crystal  space group  system  method  maximum dynamically screened moment of a d shell in the paramagnetic state [μB]  largest instantaneous d-shell magnetic moment [μB]  mass enhancement factor
NbVN2 (niobium vanadium nitride)  Imm2, No. 44  +2.4% [001] uniaxial strain  PBEsol+DMFT  0.087  1.670  1.198